Yb2Ge2O7 (space group Fd-3m) by r2SCAN => magnetic moment per atom 0.18 μ_B/atom
Ba₂PdInO₆ (space group Fm-3m, no. 225) by r2SCAN => average atomic basin volume of barium from Bader analysis 21.7 Å³, average atomic basin volume of palladium from Bader analysis 10.2 Å³, average atomic basin volume of indium from Bader analysis 10.7 Å³, average atomic basin volume of oxygen from Bader analysis 12.5 Å³